DFT results

We ran r2SCAN+D3(BJ) on monoclinic HfZrTaSe$_6$ in Cm and found that its crystal density is 7.081 g/cc, its average nearest-neighbor distance is 2.625 Å, its lattice parameter along the a axis is 13.97 Å, its b lattice parameter is 3.659 Å, its lattice constant c is 8.882 Å and its β (conventional cell) is 107.2 deg. When the (100) surface of TaPt5 in C2/m (12.6 Å film) is calculated with mBEEF (remark: doubtful: it includes the strain energy of another functional's geometry), the surface energy per unit area is 2.02 J/m². When the (110) face of tetragonal BaIr$_8$P$_4$ in I4/m (d$_{slab}$ = 14.6 Å) is calculated with GGA-PBEsol, the electronic DOS in a window of about ±0.2 eV centered on the Fermi energy is 0.421 states/eV per atom. When the (110) face of cubic Na$_2$LiRhH$_6$ in Fm$\bar{3}$m (d$_{slab}$ = 10.2 Å) is calculated with LAK, the conduction band minimum below the vacuum level is 2.43 eV. When Se-site Cl (next to 5 Ag and 1 Te) in tetragonal ordered Ag$_2$Te$_{0.5}$Se$_{2.5}$ in I4/m (1/15 substitution) is calculated with mBEEF (remark: doubtful: it includes the strain energy of another functional's geometry), the substitution energy is -1.18 eV. We ran GGA-PBEsol on a neutral Ir vacancy in tetragonal CaRuIrSi$_2$ in I$\bar{4}$m2 (pure-element reservoirs, 25-atom supercell) and found that its defect formation enthalpy ΔH$_f$ is 3.15 eV. When Tl5BiTe4 in C2/m is calculated with PET-MAD-S 1.6 (machine-learned potential) (remark: without LO-TO splitting), the highest Γ-point phonon frequency is 104 cm⁻¹. When monoclinic ordered Pt$_2$Ge$_{0.2}$Si$_{0.8}$ in C2/m is calculated with PET-OMat-S (machine-learned potential), the formation energy from the elements is -0.65 eV per atom. We ran GGA-PBEsol on rhombohedral Co$_2$MoSi$_3$ in R3m and found that its mean atomic volume is 13.2 A^3/atom. When MoTiV2O8 in Cmm2 is calculated with GGA-PBEsol, the v$_L$ (polycrystal) is 8.491 km/s, the polycrystalline shear wave velocity is 4.529 km/s and the θ$_D$^el is 695.0 K. We ran WC on the (110) face of cubic Y$_2$RuNi in Fm$\bar{3}$m (d$_{slab}$ = 9.5 Å) (remark: doubtful: it includes the strain energy of another functional's geometry) and found that its surface energy per unit area is 1.47 J/m². When T′-phase La$_2$CuO$_4$ is calculated with WC (remark: doubtful: the average over energy may be far from the value at the Fermi level itself, and can even change the other way), the electronic DOS in a window of about ±0.4 eV centered on the Fermi energy is 0.263 states/eV per atom. We ran r²SCAN on rhombohedral Mg$_8$N$_4$HF$_3$ in R$\bar{3}$m and found that its electron effective mass is 1.34 m_0. We ran BEEF-vdW on a neutral Hf vacancy in Hf3VC4 in Pm-3m (32-atom cell) and found that its electronic DOS in a window of about ±0.4 eV centered on the Fermi energy is 0.228 states/eV per atom. When monoclinic Nb$_3$Mo$_2$CrC$_5$N in Cm is calculated with HSE (remark: not the ground state; doubtful: the cell isn't fully relaxed), the formation energy from the elements is -0.14 eV per atom. We ran r2SCAN+rVV10 on a sheet of CoSe2 in P-3m1 (1 layer) and found that its electronic DOS in a window of about ±0.2 eV centered on the Fermi energy is 0.689 states/eV per atom. When the (11$\bar{2}$0) face of hexagonal CsZnAs in P$\bar{6}$m2 (d$_{slab}$ = 10.6 Å) is calculated with r²SCAN, the ionization energy is 3.40 eV. We ran rVV10 on Ti2ZrMoSe8 in C2/m and found that its lowest ω$_{opt}$(Γ) (< 0 if imaginary) is 51.74 cm⁻¹. We ran r²SCAN on tetragonal Cu$_2$InGa$_5$P$_4$S$_4$ in I$\bar{4}$2m and found that its theoretical E$_{gap}$ is 0.87 eV. We ran rVV10 on trigonal Bi$_5$SbS$_4$Te$_5$ in P3m1 and found that its K$_0$ is 37 GPa. When Cu-site Au in cubic ScCoCuSn in F$\bar{4}$3m (1/8 substitution) is calculated with DFT-LDA, the electronic DOS in a window of about ±0.4 eV centered on the Fermi energy is 0.722 states/eV per atom. When the (11$\bar{2}$0) face of rhombohedral Co$_2$Pd$_3$Ni$_2$ in R3m (d$_{slab}$ = 6.5 Å) is calculated with GGA-PBEsol, the average nearest-neighbor distance is 2.416 Å, the height difference between the highest and lowest nuclei in the film is 5.445 Å and the separation of the closest pair of atoms is 2.297 Å. When the (100) face of tetragonal YCuAs$_2$ in I4/mmm (d$_{slab}$ = 7.7 Å) is calculated with GGA-PBEsol, the surface energy per unit area is 1.24 J/m². When Cl-site Te in monoclinic GdWO$_4$Cl in C2/m (1/4 substitution) is calculated with HISS, the theoretical gap between the highest occupied and lowest unoccupied levels is 2.120 eV, the net magnetic moment of the simulation cell (spin only) is 29 μ_B and the highest spin magnetic moment among all atomic sites is 6.943 μ_B.